Q: What does DD-PBE0 give for substitutional H on an O site in amorphous In-Ga-Sn-Zn oxide, In:Ga:Sn:Zn = 2:1:1:2 (site mean, E_F set to the CBM, μ values = ½E(O₂) and ½E(H₂)) (remark: a learned potential made the glass; not checked against measurements; some of its traps are shallow in r2SCAN, and may ionise in a larger cell; at some sites another trap is over 1 eV lower)?
A: The defect formation energy E^f[X^q] for q = -1 is 4.27 eV.

Q: What does r²SCAN+rVV10//rev-vdW-DF2 give for the H-transfer step from adsorbed CHCCHO to the Rh(100) surface, CHCCHO* → CHCCO* + H* (remark: not checked against measurements)?
A: The energy change of the surface reaction, each species adsorbed on its own is 0.03 eV.

Task: estimate the transition-state theory on RPBE//r²SCAN+rVV10 result for the etch step CH2F2(g) → CH2F (on 1 Ge) + F (on 1 Ge) (CH2F2 breaking its C-F bond) on bare Ge(111), with adatoms and rest atoms (2×2) (1.66 nm² cell) (remark: not checked against measurements).
Answer: log₁₀[r(1 Torr, 25 °C)/s⁻¹] for reaction from the gas phase (r per free site) -22.7, log₁₀[r(1 Torr, 250 °C)/s⁻¹] for reaction from the gas phase (r per free site) -12.2 and log₁₀[r(1 Torr, 600 °C)/s⁻¹] for reaction from the gas phase (r per free site) -6.4

Q: What does RPBE//rev-vdW-DF2 give for the decomposition of *CH₃OH to *CH₃ and *OH on CH₂CHCH₂-modified Ru(0001) (CH₂CHCH₂ coverage 2.9 nm⁻²) (cell cross-section 1.02 nm^2) (remark: the program warned about an electronic state; a lower path, on which other bonds change too, may exist)?
A: The E_TS − E_IS, with the adsorbed reactant as initial state is 1.96 eV, the reverse barrier referenced to the products adsorbed separately is 2.10 eV and the transition-state energy referenced to the vapor-phase reactant is 1.97 eV.

Q: What does r²SCAN+rVV10 give for the etch step (*N)2(*NH)SiBr + HF(g) → (*N)2SiBrF···*NH2 (HF adding across the Si-N back bond (to *NH)) on (0001) surface of β-Si₃N₄ terminated by NH₂ (6.0 nm⁻²) and NH (6.0 nm⁻²) (supercell cross-section 1.50 nm²) (remark: this method missed its lab check on barriers; a higher saddle may lie on the way)?
A: The E(TS) − E(adsorbed reactants) is 1.55 eV.

Q: What does DD-r²SCAN give for a native Ga interstitial (Gaᵢ) in zinc-blende GaP [F4̄3m, #216] (spin magnetic moments of 1 and 0 μB in charge states +2 and +1, respectively, metastable in charge state +1)?
A: The generalized coordinate change ΔQ, charge states +2/+1 is 0.82 amu^½ Å and the largest shift in atomic position between the relaxed +2 and +1 charge states is 0.04 Å.

Task: estimate the RPBE on r²SCAN geometries result for Be substituting for Al (BeAl) in TiAlN₂ [I4₁/amd, #141] (alloy with an ordered atomic arrangement) (remark: not checked against measurements).
Answer: dissolution energy of Be with elemental bulk Be and Al as reference states 0.73 eV

Q: What does HISS give for an O vacancy holding one H in amorphous In-Nb oxide (In:Nb = 5:1) (Fermi level at the conduction band minimum, against ½O2 and ½H2) (remark: a learned potential made the glass; not checked against measurements; single trapped electrons weren't searched, and may be lower in hybrids; some of its traps are shallow in r2SCAN, and may ionise in a larger cell)?
A: The site-to-site standard deviation of the formation energy in charge state -1 is 0.45 eV.

Task: estimate the PBEsol on r²SCAN+rVV10 geometries result for a free-standing (101) film of 6 cation layers cut from anatase (I41/amd) TiO2 (2×1 cell, bare, doped with 2 Sc for Ti and 1 O vacancy per 39 Å² cell, dopants in the outermost cation layer) (remark: the same calculation in r2SCAN+rVV10 missed its lab check).
Answer: segregation energy from the film center, negative if favorable 0.018 eV per Sc

Q: What does r2SCAN give for an O atom (bonded to 3 Ga; 3.78 Å from the defect) at an O vacancy with one H 2.9 Å away (charge -1; as H on metal; the missing O was bonded to 3 Ga; the metals nearest to the vacant site are Ga at 1.3 Å, Ga at 1.6 Å, Ga at 2.6 Å, Ga at 3.5 Å and Ga at 3.5 Å) in amorphous form of Ga₂O₃ (remark: not checked against measurements; a learned potential made the glass; metals trap two of the electrons; without the cell's charged background, about 0.2 eV higher per unit of positive charge; with the core hole its sign may differ)?
A: The O 1s BE shift (initial state only) vs. mean O BE of the defect-free film is -0.16 eV and the initial-state O 1s core-level shift (CLS) from the same atom's binding energy in the pristine structure is -0.26 eV.

Task: estimate the r2SCAN result for the C-H pair (C_{Si}–Hᵢ) in alpha-quartz SiO₂ (spin magnetic moments of 0 and 1 μB in charge states +1 and 0, respectively, metastable in charge state +1) (remark: it has rearranged away from the named sites; one charge is never the lowest (negative U); such values missed their lab check).
Answer: Franck–Condon energy E_FC in final charge state +1, from the ground-state geometry of initial charge state 0 2.67 eV and Franck–Condon energy E_FC in final charge state 0, from the ground-state geometry of initial charge state +1 2.00 eV

Q: What does HSE06 on r²SCAN geometries give for a Zn atom (bonded to 6 O; to 5 O without the defect; 3.15 Å from the defect) at an O vacancy with one H 3.6 Å away (charge -1; as H on metal; the missing O was bonded to 2 In and 1 Zn; the metals nearest to the vacant site are In at 1.6 Å, In at 2.1 Å, In at 2.2 Å, Zn at 2.6 Å and Zn at 3.1 Å) in amorphous In-Ga-Zn oxide (In:Ga:Zn = 3:1:1) (remark: such values missed their lab check; a learned potential made the glass; it may ionize in a larger cell; metals trap two of the electrons, and in HSE06 such forms are almost never as stable as charge +1)?
A: The ⁶⁷Zn quadrupolar coupling constant C_Q is -12.3 MHz.

Task: estimate the rev-vdW-DF2 result for subsurface interstitial Cl under the TiN(100) surface (1.4 Cl atoms/nm², most stable site 2.15 to 4.3 Å deep).
Answer: Δr_max (host atoms) 0.77 Å and host deformation energy 6.82 eV

Task: estimate the r²SCAN+rVV10 result for an F atom (in C4F3; bonded to C; F-C 1.36 Å; one of 2 alike) of reacted hexafluorobutadiene (split into 3 × F (on La) and C4F3 (on La and O)) on bare h-La₂O₃(0001) (adsorption density 0.83 nm⁻²) (remark: other products may be lower).
Answer: perpendicular height above the outermost heavy atom of the adsorbate-free substrate 4.0 Å

Q: What does r²SCAN+rVV10 give for an adatom of Au on free-standing monolayer WSi2N4 (remark: not checked against measurements)?
A: The formation energy of the neutral defect relative to bulk fcc Au is 3.22 eV.

Q: What does r²SCAN+rVV10 give for one N₂ molecule on suspended monolayer h-BN containing an 16-atom pore of four rings fused as in pyrene, edged by 10 atoms each terminated with one H (the relaxed defect's faces differ, one named the top side) (remark: r2SCAN+rVV10 missed its lab check on the few such cases measured)?
A: The adsorption energy E_ads (upper-face physisorbed state, negative if bound) is -0.120 eV.

Q: What does CCSD(T)//ωB97X-D3(BJ) give for the electron-induced dipolar dissociation of gaseous La(NCO)₃ into La(NCO)₂⁺ and NCO⁻ (remark: not checked against measurements)?
A: The thermodynamic threshold energy at 0 K is 7.41 eV.

Q: What does r2SCAN give for an O atom (bonded to 3 In and 1 Zn; 2.87 Å from the defect) at an O vacancy (charge 0; the missing O was bonded to 2 Ga and 1 Zn; nearest metals Ga at 1.3 Å, Zn at 1.9 Å, Ga at 2.7 Å, Zn at 2.8 Å and In at 3.4 Å) in amorphous phase of In-Ga-Zn-O with 2:1:2 cation stoichiometry (remark: not checked against measurements; a learned potential made the glass; includes a lasting rearrangement of the glass; with the core hole its sign may differ)?
A: The O 1s BE shift (initial state only) vs. mean O BE of the defect-free film is -0.08 eV and the initial-state O 1s core-level shift (CLS) from the same atom's binding energy in the pristine structure is 0.07 eV.

Task: estimate the optB88-vdW//rev-vdW-DF2 result for surface reaction Al(CH₃)₂ClF* → Al(CH₃)ClF* + CH₃* over Al-terminated D0_23-ZrAl₃(110) (remark: this method puts whole depositions too far uphill).
Answer: energy change of the surface reaction, each species adsorbed on its own -0.09 eV

Task: estimate the r²SCAN ΔSCF on r²SCAN+rVV10 geometries result for a C atom (bonded to 2 H and 2 C; one of 5 alike) of intact adsorbed (1,5-cyclooctadiene)(ethylcyclopentadienyl)iridium on uncovered (111) face of iridium (adsorption density 0.63 nm⁻²) (remark: its lab check passed, but had no case like this; partly dissociated, with a bond stretched by over 18%).
Answer: C 1s core-level binding energy relative to E_F (calibrated against one experimental peak) 284.08 eV

Task: estimate the r2SCAN result for a Ga atom (bonded to 4 O at 1.86 to 1.96 Å) in amorphous In-Ga oxide (In:Ga = 1:1) (defect-free, quenched sample 8) (remark: such values missed their lab check; a learned potential made the glass).
Answer: ⁷¹Ga QCC (C_Q) 19.4 MHz and electric field gradient asymmetry parameter 0.83

Task: estimate the HSE06 result for Ga at the As site near the GaAs(110) interface with HfO₂ on top (IF 1, upper (110) GaAs face against HfO₂, depth 5.2 Å in GaAs, NN: 4 Ga) (remark: one site in one model; this method missed its lab check).
Answer: E_T,vert(-1→-2) − E_V(GaAs) 0.92 eV, Franck-Condon relaxation energy in charge state -2 after the vertical transition from -1 0.28 eV, E_T,vert(-2→-1) − E_V(GaAs) 0.41 eV, Franck-Condon relaxation energy in charge state -1 after the vertical transition from -2 0.23 eV and offset ΔQ of the potential energy minima in the configuration coordinate diagram, -1/-2 2.7 amu^½ Å

Task: estimate the HISS result for missing O atom with H added, near the boundary of amorphous ZrO₂ on amorphous Al₂O₃ (depth in a-ZrO₂ = 5.4 Å, relative to interface 1) (remark: one site in one model; a lower structure may be missing; the passivant doesn't stay bonded at the defect; includes a wider rearrangement of the stack; not checked against measurements).
Answer: energy gain on capture of a free H atom (positive if bound), Fermi level at the a-ZrO₂ valence band maximum 5.95 eV and binding energy of H relative to a free H atom (positive if bound), Fermi level at midgap of amorphous ZrO₂ 3.03 eV

Task: estimate the r²SCAN+rVV10 result for a metal-ferroelectric-metal stack of (111)-oriented Pca2_1 Hf₀.₅Zr₀.₅O₂ and Pt(111) electrodes at zero bias (6 cation planes thick, ordered alloy, fcc Pt strained to fit the film, abrupt single-domain model, polarization counted from cubic fluorite, with Nb in place of all the outermost cations and 1/2 O added for each outermost cation at its top interface, polarized toward the top interface, at the interface that the polarization points away from) (remark: not checked against measurements; an electrode reconstructed; the film became distorted at an interface).
Answer: areal density of Zr(film)–Pt(electrode) contacts 8.8 per nm², shortest Zr(film)–Pt(electrode) distance 3.08 Å and mean contact distance between the film's zirconium and the electrode's platinum atoms 3.34 Å